Simulation summary

r2SCAN+rVV10 run on hexagonal CoSn(0001)/hexagonal Ti2AlC(0001) junction finished: interfacial work of separation = 4.98 J/m², minimum atom–atom distance between film and substrate = 2.33 Å, Φ(CoSn) − Φ(Ti2AlC) = -0.07 eV
r2SCAN+rVV10 run on Pnma CoB(210) on F-43m BN(100) (remark: this method failed a lab check: work of separation) finished: interfacial work of separation = 3.00 J/m²